Compound; Symmetry; Functional; Result
hexagonal CrMnPt6; P-6m2; r2SCAN; "3d-projected local density of states at the Fermi level per eV per chromium atom 1.32; 3d-projected local density of states at the Fermi level per eV per manganese atom 0.28; 5d-projected local density of states at the Fermi level per eV per platinum atom 1.03"
orthorhombic MnSe3Y; Pnma; r2SCAN; "4d-projected local density of states at the Fermi level per eV per yttrium atom 0.12; 3d-projected local density of states at the Fermi level per eV per manganese atom 0.27; 4p-projected local density of states at the Fermi level per eV per selenium atom 0.27"
monoclinic CoLa4Rh; C2/m; r2SCAN; "5d-projected local density of states at the Fermi level per eV per lanthanum atom 0.98; 4f-projected local density of states at the Fermi level per eV per lanthanum atom 0.084; 3d-projected local density of states at the Fermi level per eV per cobalt atom 0.20; 4d-projected local density of states at the Fermi level per eV per rhodium atom 0.099"
tetragonal MnRu3Zr4; P4/mmm; r2SCAN; "4d-projected local density of states at the Fermi level per eV per zirconium atom 0.41; 3d-projected local density of states at the Fermi level per eV per manganese atom 0.81; 4d-projected local density of states at the Fermi level per eV per ruthenium atom 0.28"
orthorhombic CoGe2La3; Pnma; r2SCAN; "5d-projected local density of states at the Fermi level per eV per lanthanum atom 0.43; 4f-projected local density of states at the Fermi level per eV per lanthanum atom 0.052; 3d-projected local density of states at the Fermi level per eV per cobalt atom 0.51; 4s-projected local density of states at the Fermi level per eV per germanium atom 0.007; 4p-projected local density of states at the Fermi level per eV per germanium atom 0.18"
hexagonal BaPtTe; P-6m2; r2SCAN+rVV10; "5d-projected local density of states at the Fermi level per eV per barium atom 0.046; 5d-projected local density of states at the Fermi level per eV per platinum atom 0.041; 5s-projected local density of states at the Fermi level per eV per tellurium atom 0.006; 5p-projected local density of states at the Fermi level per eV per tellurium atom 0.052"
monoclinic Hf2IrPd; C2/m; r2SCAN; "5d-projected local density of states at the Fermi level per eV per hafnium atom 0.76; 5d-projected local density of states at the Fermi level per eV per iridium atom 0.40; 4d-projected local density of states at the Fermi level per eV per palladium atom 0.13"
IrInSn; F-43m; r2SCAN; "5d-projected local density of states at the Fermi level per eV per iridium atom 0.54; 5s-projected local density of states at the Fermi level per eV per indium atom 0.064; 5p-projected local density of states at the Fermi level per eV per indium atom 0.32; 5s-projected local density of states at the Fermi level per eV per tin atom 0.073; 5p-projected local density of states at the Fermi level per eV per tin atom 0.39"
monoclinic B5Pr2; C2/c; r2SCAN; "5d-projected local density of states at the Fermi level per eV per praseodymium atom 0.55; 2p-projected local density of states at the Fermi level per eV per boron atom 0.11"
monoclinic Au8Ge2Mg; C2/m; r2SCAN; "5d-projected local density of states at the Fermi level per eV per gold atom 0.093; 4s-projected local density of states at the Fermi level per eV per germanium atom 0.11; 4p-projected local density of states at the Fermi level per eV per germanium atom 0.49"
monoclinic AsBi2La4N2; C2/m; r2SCAN+rVV10; "5d-projected local density of states at the Fermi level per eV per lanthanum atom 0.087; 4f-projected local density of states at the Fermi level per eV per lanthanum atom 0.050; 6s-projected local density of states at the Fermi level per eV per bismuth atom 0.007; 6p-projected local density of states at the Fermi level per eV per bismuth atom 0.75; 4s-projected local density of states at the Fermi level per eV per arsenic atom 0.001; 4p-projected local density of states at the Fermi level per eV per arsenic atom 0.35"
monoclinic Ag2Mg8Sn; C2/m; r2SCAN; "4d-projected local density of states at the Fermi level per eV per silver atom 0.019; 5s-projected local density of states at the Fermi level per eV per tin atom 0.049; 5p-projected local density of states at the Fermi level per eV per tin atom 0.36"